Compound & Space group & System & Method & Remark & Reciprocal of the direction-averaged inverse hole effective mass [m_e] \\
\hline
orthorhombic aluminum tin oxide (Al₂SnO₅) & Pnma, no. 62 & - & GGA-PBE & - & 4.296 \\
orthorhombic potassium tantalum niobium oxide (K₃TaNb₂O₉) & Amm2, no. 38 & (100) in-plane biaxial strain of +3% & r2SCAN meta-GGA & doubtful & 1.678 \\